Calculated properties

Pca2₁ Hf$_{0.5}$Zr$_{0.5}$O$_{2}$ with 6.25% Y on cation sites and 3.12% F on anion sites, no applied stress, random alloy modelled by one Hf$_{15}$Zr$_{15}$Y$_{2}$O$_{62}$F$_{2}$ SQS, single-domain, axis convention: 1 the longest axis, 3 parallel to P on the fluorite-referenced branch by r2SCAN+rVV10 => clamped-ion piezoelectric constant e33 0.60 C/m², internal-strain part of the piezoelectric constant e33 -2.05 C/m², clamped-ion elastic constant C33 426 GPa
gas-phase reaction Ta(CH2Ph)Cl4 → TaCl4 + CH2Ph by a collision-limit estimate on CCSD(T)//PBE0-D3(BJ) (remark: not checked against measurements) => log10 of an upper bound on the high-pressure rate constant in s⁻¹ (200 °C) -1.7, log10 of an upper bound on the high-pressure rate constant in s⁻¹ (300 °C) 2.1, log10 of an upper bound on the high-pressure rate constant in s⁻¹ (400 °C) 4.8
bare Co(0001), reaction Hf(NMe2)4 → C8H23HfN4* + H* (by C-H scission; Hf(NMe2)4 = tetrakis(dimethylamido)hafnium) at a full inhibitor layer of aniline (bound by aniline → C6H6N* + ½ H2; 2.0 per nm²), 1.47 nm² cell by optB88-vdW//r2SCAN+rVV10 (remark: not checked against measurements; an unconfirmed saddle; the inhibitors move aside, over an unknown barrier) => transition-state energy (relative to the separated reactants) -0.62 eV, activation barrier (from the adsorbed state) 0.67 eV
La,Nb-codoped polar orthorhombic HfO$_{2}$ (Pca2₁) with 6.25% La and 6.25% Nb on the cation sites, no applied stress, random alloy modelled by one Hf$_{28}$La$_{2}$Nb$_{2}$O$_{64}$ SQS, single-domain, axis convention: 1 the longest axis, 3 parallel to P on the fluorite-referenced branch by r2SCAN+rVV10 (remark: not checked against measurements) => elastic constant C11 365 GPa, elastic constant C22 397 GPa, elastic constant C33 376 GPa, elastic constant C23 133 GPa, elastic constant C13 110 GPa, elastic constant C12 146 GPa
Si-alloyed polar Pca2₁ Hf$_{0.5}$Zr$_{0.5}$O$_{2}$ with Si on 9.38% of cation sites, unstressed, disorder represented by a single Zr$_{15}$Hf$_{14}$Si$_{3}$O$_{64}$ quasirandom cell by r2SCAN+rVV10 => mean Bader charge of Si 3.30 e, mean Bader charge of Hf 2.73 e, mean Bader charge of Zr 2.69 e, mean Bader charge of O -1.38 e
metathesis reaction TiBr$_{4}$(g) + SiH$_{3}$N(CH$_{3}$)$_{2}$(g) → Ti(N(CH$_{3}$)$_{2}$)Br$_{3}$(g) + SiH$_{3}$Br(g) by r2SCAN-D4//ωB97X-D3(BJ) (remark: not checked against measurements) => reaction enthalpy at 298 K -7.4 kJ/mol
an O vacancy in amorphous In-Ga-Zn oxide (In:Ga:Zn = 1:3:2), 168-atom sample no. 7 by DD-PBE0 (remark: a learned potential made the glass; not checked against measurements) => transition level below conduction band (+2/0, between each charge's most stable site) 0.95 eV
HfO2, recoiling O atom, monoclinic baddeleyite structure, axes a < b < c, β = 99°, bonded to 4 Hf, 192-atom cell at 0 K, kicked about 3° off [-100], 43° from pointing at a bonded neighbour, on a line that passes 1.2 Å from the O atom 2.2 Å ahead, one trajectory after a recoil of 20.6 eV by PBEsol on r2SCAN geometries (remark: not checked against measurements) => energy stored in the relaxed damage 5.07 eV